Computed values

Mg4P6N12Te (space group I-43m), n-type conduction / HSE06 with spin–orbit coupling / (PF/τ)_max (300 K): 7.0 ×10¹⁰ W/(m K² s) / (PF/τ)_max (600 K): 24 ×10¹⁰ W/(m K² s) / (PF/τ)_max (900 K): 44 ×10¹⁰ W/(m K² s)
AlGaMgTe3Se (space group P1), hole carriers / HSE06 with spin–orbit coupling / (PF/τ)_max (300 K): 10 ×10¹⁰ W/(m K² s) / (PF/τ)_max (600 K): 28 ×10¹⁰ W/(m K² s) / (PF/τ)_max (900 K): 40 ×10¹⁰ W/(m K² s)
yavapaiite-type BaZrP2O8, n-type conduction / HSE06 with spin–orbit coupling / (PF/τ)_max (300 K): 16 ×10¹⁰ W/(m K² s) / (PF/τ)_max (600 K): 23 ×10¹⁰ W/(m K² s) / (PF/τ)_max (900 K): 26 ×10¹⁰ W/(m K² s)
BeHg3Te4 (space group I-42m), n-type conduction / HSE06 with spin–orbit coupling / maximum power factor divided by relaxation time at 600 K with a Seebeck coefficient magnitude of at least 100 μV/K: 2.5 ×10¹⁰ W/(m K² s) / maximum power factor divided by relaxation time at 900 K with a Seebeck coefficient magnitude of at least 100 μV/K: 5.7 ×10¹⁰ W/(m K² s)